Simulation summary

Q: What does r2SCAN+U give for MgMn2O12V4 (C2, no. 5)?
A: The elastic constant (C11) is 139 GPa, the elastic constant (C12) is 70.6 GPa, the elastic constant (C13) is 77.1 GPa, the elastic constant (C22) is 98.7 GPa, the elastic constant (C23) is 61.1 GPa and the elastic constant (C33) is 110 GPa.

Q: What does r2SCAN meta-GGA give for Hf12Al3Sn (P4/mmm)?
A: The interband ε2 (0.5 eV) is 76, the interband ε2 (0.75 eV) is 58, the interband ε2 (1 eV) is 52, the interband ε2 (1.25 eV) is 42, the interband ε2 (1.5 eV) is 30 and the interband ε2 (2 eV) is 25.

Task: estimate the r2SCAN meta-GGA result for Ru2ScZr2 (Cmcm, no. 63).
Answer: resistivity times mean free path along worst axis 48.1 ×10⁻¹⁶ Ω m²

Task: estimate the r2SCAN meta-GGA result for AsCoPd5 (P4/mmm, no. 123).
Answer: formation energy -0.2 eV per atom

Task: estimate the r2SCAN meta-GGA result for MnRhZr2 (Fm-3m, no. 225).
Answer: absorption of a small sphere in water (400 to 700 nm) 19 μm²/μm³ and absorption of a small sphere in water (700 to 1350 nm) 4.8 μm²/μm³

Q: What does r2SCAN + SOC give for Cl9Cs2KSb2 (P-3m1, no. 164)?
A: The r2SCAN gap with the coupling is 2.21 eV.

Q: What does r2SCAN meta-GGA give for hollandite-type Ir4KO8 (I4/m, no. 87)?
A: The bulk modulus is 149 GPa.

Q: What does r2SCAN meta-GGA give for Sc3RuAu2 (P4/mmm)?
A: The colour CIELAB (L*) is 73, the colour CIELAB (a*) is 0.00, the colour CIELAB (b*) is 9 and the colour CIELAB (C*) is 9.

Task: estimate the r2SCAN meta-GGA result for AcOsH5 (Cmcm).
Answer: volume 11 Å³ per atom

Task: estimate the r2SCAN+rVV10 result for Au2Br3Cl (P-1).
Answer: field gradient Vzz (Cl) 29.4 ×10²¹ V/m², field gradient's asymmetry (Cl) 0.06, quadrupole coupling size (Cl) 58.0 MHz and highest NQR line (Cl) 29.0 MHz

Q: What does r2SCAN+rVV10 give for AuHRb (Cmmm, no. 65)?
A: The mean Bader charge (Rb) is 0.79 e, the mean Bader charge (Au) is -0.44 e and the mean Bader charge (H) is -0.35 e.

Task: estimate the r2SCAN+U+rVV10 result for Cs2WCl2F4 (C2/m).
Answer: field gradient Vzz (Cs) -6.23 ×10²¹ V/m², field gradient's asymmetry (Cs) 0.52, quadrupole coupling size (Cs) 0.517 MHz, highest NQR line (Cs) 0.108 MHz, field gradient Vzz (W) 10.4 ×10²¹ V/m² and field gradient's asymmetry (W) 0.65

Task: estimate the r2SCAN meta-GGA result for Sc3Ir2Ga (P4/mmm).
Answer: states at Fermi level with spin-orbit coupling 0.37 per eV per atom

Q: What does r2SCAN meta-GGA give for Ca3P4Rh4 (Immm, no. 71)?
A: The permittivity at 633 nm (ε1) is -2.1 and the permittivity at 633 nm (ε2) is 16.

Q: What does r2SCAN+rVV10 give for Br4Cl2Zr3 (P3m1, no. 156)?
A: The hole mass (in the ab plane) is 0.47 m_e.

Task: estimate the HSE06 hybrid DFT result for K3O8OsTl3 (C2/m, no. 12).
Answer: calculated least direct gap 1.21 eV